Formula & Symmetry & Case & Theory & Remark & Specific surface energy [J/m^2] \\
\hline
TiIrGe & P-6m2 & (11-20) surface, 6.4 Å film & MACE-MPA-0 (machine-learned potential) & - & 1.92 \\
Au$_4$Si(110) & C222$_1$ & 14.0 Å thin film & mBEEF & doubtful: it includes the strain energy of another functional's geometry & 0.77 \\